1. conversion of adsorbed CHCHCHCCCHO and adsorbed oxygen into adsorbed CCHCHCCCHO and adsorbed OH on Ir(211): rev-vdW-DF2 (remark: this method missed its lab check) transition-state energy relative to the separately adsorbed reactants 1.74 eV
2. NH2/OH/NH-terminated amorphous Si2N2O (1.7, 3.4 and 3.4 groups/nm², respectively), reaction Mo(CO)6 → Mo(CO)5* + CO, lateral cell area: 1.18 nm²: r2SCAN+rVV10 (remark: this method missed its lab check on barriers; its edge-sharing tetrahedra may be unusually reactive; one patch of a glass that a learned potential made; the slab has a lower form) activation barrier from the adsorbed state 1.20 eV, TS energy relative to separated reactants 0.57 eV
3. bare Si(100), with buckled dimers (p(2×2)), etch step (*Si)2(*SiF)SiF → (*Si)2SiF2 + *Si (F moving from its neighbour; once the site has reacted with 1 F2), 1.18 nm² cell: HSE06-D3(BJ)//r2SCAN+rVV10 (remark: r2SCAN+rVV10 missed its lab check on barriers) forward activation energy 1.97 eV, Eb,rev 0.46 eV
4. polar orthorhombic (Pca21) Hf0.25Zr0.75O2 with Y on 12.5% of the cation sites and compensating vacancies on 3.12% of the O sites, zero external stress, random alloy modelled by one Zr21Hf7Y4O62 SQS: r2SCAN+rVV10 (remark: not checked against measurements; a more distorted form of the stress-free polar phase is lower) orientationally averaged ε∞ 4.81